First-principles data

| crystal | space group | case | functional | remark | result |
|---|---|---|---|---|---|
| monoclinic ordered Cd0.25Hg0.25Zn0.5S0.75Se0.25 | Cm, #8 | - | PBEsol | - | longitudinal speed of sound in a polycrystal 4.105 km/s; transverse speed of sound in a polycrystal 1.989 km/s; elastic Debye temperature 234.8 K |
| cubic ScAgCuAl | F-43m, #216 | neutral Al-site vacancy (V_Al), 32-atom simulation cell | r²SCAN | - | density of states within about 0.4 eV of the Fermi level 0.399 states/eV per atom |
| ferroelectric RbH2PO4 | Fdd2 | neutral H vacancy, 32-atom cell | PBEsol | - | net spin moment of the cell 1 μB; largest spin moment on one atom 0.347 μB |
| tetragonal La5AlSe8 | I-4, #82 | Br substituting for Se (Br_Se) (site 1 of 2), substituted fraction x = 1/16 | HSE06 | doubtful | calculated widest gap near the Fermi level 0.828 eV |